Computed values

Formula, Space group, Case, observed, Functional, Remark, Result
Mn₂FeNi₃, "Pmmm, orthorhombic", -2% uniaxial strain along [100], -, PBEsol, -, N(E) within ~0.2 eV of E_F 1.242 states/eV per atom; spin polarization around the Fermi energy 28.64 %; maximum site-projected spin moment 2.304 Bohr magnetons
TaNbFe₄In₂, "R-3m, rhombohedral", -, -, RPBE, doubtful, N(E) within ~0.2 eV of E_F 0.182 states/eV per atom
Ru₃Sb, "Pmmn, orthorhombic", -, -, SCAN, -, N(E) within ~0.2 eV of E_F 0.889 states/eV per atom
TiCrB₃, "Cmcm, orthorhombic", on the lattice of TiMoB3, -, WC, -, N(E) within ~0.2 eV of E_F 0.451 states/eV per atom; spin polarization around the Fermi energy 39.81 %; maximum site-projected spin moment 1.272 Bohr magnetons
TiCo₂Al, "P4/mmm, tetragonal", -2.4% uniaxial strain along [001], -, PBEsol, -, N(E) within ~0.2 eV of E_F 0.626 states/eV per atom; mean Fermi velocity ⟨v_F⟩ 3.160 10⁵ m/s; E_strained − E_unstrained 6.241 meV per atom; uniaxial normal stress (compression negative) -7.016 GPa
Co₃Ir, "Pmm2, orthorhombic", +1% biaxial strain in the (001) plane, -, PBEsol, -, N(E) within ~0.2 eV of E_F 1.126 states/eV per atom; spin polarization around the Fermi energy -21.21 %; maximum site-projected spin moment 1.836 Bohr magnetons
GeSn₄C, "P3m1, trigonal", -, -, r²SCAN, -, N(E) within ~0.2 eV of E_F 0.184 states/eV per atom
VTaSe₄, "P-6m2, hexagonal", -, -, r²SCAN, -, N(E) within ~0.2 eV of E_F 0.466 states/eV per atom; spin polarization around the Fermi energy 12.36 %; maximum site-projected spin moment 1.139 Bohr magnetons
BaCaCu₂O₄, "Amm2, orthorhombic", -, -, PBE, -, N(E) within ~0.2 eV of E_F 0.191 states/eV per atom
TlBi, "Pm-3m, cubic", -, -, r²SCAN, -, N(E) within ~0.2 eV of E_F 0.562 states/eV per atom; mean Fermi velocity ⟨v_F⟩ 11.43 10⁵ m/s
ZrRuSi₄, "Amm2, orthorhombic", -, -, PBEsol, doubtful, N(E) within ~0.2 eV of E_F 0.151 states/eV per atom
AlB2-type NbB₂, -, -, -, PBE, -, "N(E) within ~0.2 eV of E_F 0.341 states/eV per atom; mean Fermi velocity ⟨v_F⟩ 8.150 10⁵ m/s; intraband plasma frequency ω_p (isotropic average) 8.381 eV; ω_p (basal plane) 8.296 eV; ħω_p,c 8.546 eV; orientation-averaged ρλ product 6.079 10⁻¹⁶ Ω m²"
In4GaSb5, R3m, at 6 GPa, -, PBE, doubtful, N(E) within ~0.2 eV of E_F 0.022 states/eV per atom
PdAuAgIn, "F-43m, cubic", -1.5% biaxial strain in the (111) plane, -, LDA (VWN), -, N(E) within ~0.2 eV of E_F 0.308 states/eV per atom; mean Fermi velocity ⟨v_F⟩ 11.83 10⁵ m/s
RuNbO4, Cmmm, -, -, r²SCAN, -, N(E) within ~0.2 eV of E_F 0.578 states/eV per atom
NdRu₃Si₂, "P6/mmm, hexagonal", -, -, RPBE, -, N(E) within ~0.2 eV of E_F 0.926 states/eV per atom
face-centered cubic Ni, -, -, "shear modulus = 76 GPa (typical value), Young's modulus = 200 GPa (annealed), C11 = 251 GPa (298 K)", r²SCAN, -, N(E) within ~0.2 eV of E_F 1.236 states/eV per atom; mean Fermi velocity ⟨v_F⟩ 3.530 10⁵ m/s; spin polarization around the Fermi energy -77.07 %; G_VRH 109.7 GPa; Hill Young's modulus E_H 282.2 GPa; elastic stiffness c11 313.6 GPa
MnPd, "Pm-3m, cubic", -, "MnPd (CuAuI type, P4/mmm): ordered moment = 4.4 μB (for Mn, 298 K, neutron diffraction)", LDA, not the ground state, N(E) within ~0.2 eV of E_F 0.685 states/eV per atom; mean Fermi velocity ⟨v_F⟩ 5.043 10⁵ m/s; spin polarization around the Fermi energy -49.56 %; maximum site-projected spin moment 3.709 Bohr magnetons
SnSeTe, "P6₃mc, hexagonal", at 1 GPa, -, PBE+D3(BJ), -, N(E) within ~0.2 eV of E_F 0.567 states/eV per atom
ScTaS₂, "P-3m1, trigonal", +1.5% biaxial strain in the (11-20) plane, -, optB86b-vdW, doubtful, N(E) within ~0.2 eV of E_F 0.286 states/eV per atom; mean Fermi velocity ⟨v_F⟩ 3.026 10⁵ m/s
alpha-ThSi2-type LaSi₂, -, -, -, r2SCAN+D3(BJ), -, N(E) within ~0.2 eV of E_F 0.427 states/eV per atom
Cu5NiSn2, Amm2, "-3% biaxial strain in the (010) plane, other dimensions held", -, LDA, -, N(E) within ~0.2 eV of E_F 0.362 states/eV per atom; ⟨σ_∥⟩ (tension positive) -13.18 GPa
HfZrN₂, "P-6m2, hexagonal", +1.5% biaxial strain in the (10-10) plane, -, LDA, -, N(E) within ~0.2 eV of E_F 0.275 states/eV per atom
SiTeBr₂, "C2/m, monoclinic", -, -, LDA, doubtful, N(E) within ~0.2 eV of E_F 0.300 states/eV per atom
Hf₂Nb₂VC₅, "R3m, rhombohedral", -, -, PBE, -, N(E) within ~0.2 eV of E_F 0.359 states/eV per atom
Hg₂SSe, "R-3m, rhombohedral", on the lattice of Pb2SSe, -, PBEsol, -, N(E) within ~0.2 eV of E_F 0.588 states/eV per atom; mean Fermi velocity ⟨v_F⟩ 4.454 10⁵ m/s
cubic perovskite BaNbO₃, "Pm-3m, cubic", -, -, r²SCAN, -, N(E) within ~0.2 eV of E_F 0.251 states/eV per atom; G_VRH 96.87 GPa; Hill Young's modulus E_H 247.5 GPa; elastic stiffness c11 340.1 GPa; elastic stiffness c12 107.9 GPa; elastic stiffness c44 85.80 GPa
sudburyite (PdSb), "P6₃/mmc, hexagonal", at 4 GPa, -, WC, -, N(E) within ~0.2 eV of E_F 0.445 states/eV per atom; mean Fermi velocity ⟨v_F⟩ 7.647 10⁵ m/s
CdZn3, Pmm2, -0.8% uniaxial strain along [010], -, PBE, -, N(E) within ~0.2 eV of E_F 0.267 states/eV per atom; mean Fermi velocity ⟨v_F⟩ 11.03 10⁵ m/s; E_strained − E_unstrained 0.270 meV per atom; uniaxial normal stress (compression negative) -0.711 GPa
TiPtSe₂Te₂, "P-3m1, trigonal", at 3 GPa, -, r2SCAN+rVV10, -, N(E) within ~0.2 eV of E_F 0.473 states/eV per atom; spin polarization around the Fermi energy 60.55 %; maximum site-projected spin moment 0.350 Bohr magnetons
PbGeCSi, "Pm, monoclinic", +1.5% biaxial strain in the (001) plane, -, WC, doubtful, N(E) within ~0.2 eV of E_F 0.226 states/eV per atom
PdNi₃Si₄, "Pm, monoclinic", +1.5% biaxial strain in the (001) plane, -, r²SCAN, -, N(E) within ~0.2 eV of E_F 0.242 states/eV per atom